DFT results

Formula & Space group & Case & Method & Remark & Result \\
\hline
Cu$_2$LaSrGe$_{12}$ & I4/mmm, #139 & under biaxial strain of -1% in the (100) plane & DFT (r2SCAN) & - & atomic volume 20.4 A^3/atom \\
Pb$_3$HgS$_3$Se & R3m, #160 & - & DFT (r2SCAN) & - & m$_e$* 0.24 m_e \\
Al$_2$GaNi$_4$Y & R$\bar{3}$m, #166 & - & hybrid DFT (HSE06) & - & elastic stiffness constant C$_{33}$ 167.5 GPa; elastic stiffness constant C$_{44}$ 62.40 GPa; Poisson's ratio from the Hill-averaged bulk and shear moduli 0.278; aggregate compressional wave velocity V$_P$ 5.698 km s⁻¹; transverse sound velocity v$_t$ of the polycrystalline aggregate 3.160 km s⁻¹; Debye temperature (elastic) 431.1 K \\
Mg$_2$PbSnSe$_2$Te$_2$ & P3m1, #156 & - & WC & - & m$_e$* 0.30 m_e \\
SnAuAg$_2$ & P3m1, #156 & keeping the Ag$_2$CuSn lattice & DFT (PBEsol) & doubtful & average electron speed at the Fermi level 9.733 10⁵ m/s \\
HgCoRhTa & I$\bar{4}$m2, #119 & - & SevenNet-0 (machine-learned potential) & doubtful: it relaxed to a cell whose proportions differ from the given one's by over 8%; without LO-TO splitting & highest optical phonon frequency at Γ 158 cm⁻¹ \\
FeCo$_2$ & I4/mcm, #140 & - & MACE-MPA-0 (machine-learned potential) & - & atomic volume 11.8 A^3/atom \\
FeYC$_2$ & P4/nmm, #129 & - & rVV10 & without LO-TO splitting & highest optical phonon frequency at Γ 1077 cm⁻¹ \\
C$_4$H$_{12}$I$_4$N$_2$ & P$\bar{1}$, #2 & under 4 GPa pressure & hybrid DFT (HSE06) & - & calculated energy gap 2.59 eV \\
NbCu2CoAl2 & Pmma & +2% uniaxial strain along [010] & PET-MAD-S 1.6 (machine-learned potential) & - & atomic volume 13.1 A^3/atom \\
CrCuPd6 & P4/mmm & - & hybrid DFT (HSE06) & not the ground state & calculated energy gap 0.00 eV \\
Sn$_3$O$_4$ & P2$_1$/c, #14 & +1.5% uniaxial deformation along [001] & LAK & - & hole effective mass (harmonic mean over directions) 1.936 m_e \\
NiLaAs$_2$ & P4/nmm, #129 & - & hybrid DFT (HSE06) & - & near-Fermi-level density of states (DOS, window half-width ≈ 0.2 eV) 0.533 states/eV per atom \\
CrCu$_2$S$_4$ & I$\bar{4}$2m, #121 & - & PBEsol+DMFT & - & maximum dynamically screened moment of a d shell in the paramagnetic state 0.000 μ_B; largest instantaneous d-shell magnetic moment 1.820 μ_B \\
GeSi$_5$ & P2/c, #13 & - & TPSS & - & calculated energy gap 0.59 eV \\
TaNbVO6 & Cm & spins 120° spiral & hybrid DFT (HSE06) & - & largest on-site spin moment 2.612 μ_B \\